formula; space group; theory; remark; result
tetragonal Al3AgAs2Se2; P-4m2; MS0; -; hole mass (harmonic mean over directions) 0.450 m_e
trigonal ordered K0.5Na0.5AgSe; P-3m1; r2SCAN; -; hole mass (harmonic mean over directions) 0.148 m_e
monoclinic ordered RbAu3Se1.5S0.5; Cm; r2SCAN; -; "hole mass (harmonic mean over directions) 0.464 m_e; shear modulus (Hill average) 5.46 GPa; Young's modulus (Hill average) 14.53 GPa; Poisson's ratio (Hill average) 0.331; longitudinal speed of sound in a polycrystal 1.679 km/s"
tetragonal ZnBe2Se2Te; I-4m2; r2SCAN+SOC; -; hole mass (harmonic mean over directions) 0.309 m_e
Cu2GaBSe4; I-4; r2SCAN; -; hole mass (harmonic mean over directions) 0.423 m_e
monoclinic ZnLi2SiS2Se2; C2; PBEsol; -; "hole mass (harmonic mean over directions) 1.102 m_e; shear modulus (Hill average) 18.92 GPa; Young's modulus (Hill average) 49.89 GPa; Poisson's ratio (Hill average) 0.318; longitudinal speed of sound in a polycrystal 4.592 km/s"
AgLiMgO2; C2/m; r2SCAN; doubtful; hole mass (harmonic mean over directions) 2.314 m_e
stannite Cu2ZnSiS4; I-42m; r2SCAN+SOC; -; hole mass (harmonic mean over directions) 0.642 m_e
Ga2Al2Te5Se; P1; PBEsol; -; "hole mass (harmonic mean over directions) 0.346 m_e; shear modulus (Hill average) 17.29 GPa; Young's modulus (Hill average) 42.57 GPa; highest zone-centre vibration of the computed cell 373.4 cm⁻¹; energy of mixing from GaAlSe3 and GaAlTe3 in the Cc structure 4.069 meV/atom; Poisson's ratio (Hill average) 0.231"
monoclinic CdNaKO2; C2/m; MVS; doubtful; hole mass (harmonic mean over directions) 1.202 m_e
orthorhombic TaPb2ScO6; Amm2; PBEsol; -; "hole mass (harmonic mean over directions) 0.570 m_e; shear modulus (Hill average) 53.33 GPa; Young's modulus (Hill average) 139.5 GPa; Poisson's ratio (Hill average) 0.308; longitudinal speed of sound in a polycrystal 4.628 km/s"
orthorhombic AuLiO2; Cmcm; AK13; doubtful; hole mass (harmonic mean over directions) 2.239 m_e
rhombohedral AuLuO2; R-3m; PBEsol; doubtful: two programs disagree under PBEsol; hole mass (harmonic mean over directions) 0.459 m_e
tetragonal hafnium germanate; P-42_1m; HLE17; -; hole mass (harmonic mean over directions) 2.276 m_e
Fr2Cs6Te3Se; Fmm2; MN15-L; doubtful; hole mass (harmonic mean over directions) 1.900 m_e
tetragonal AgRbBr2; P4/nmm; PBEsol; doubtful; hole mass (harmonic mean over directions) 0.965 m_e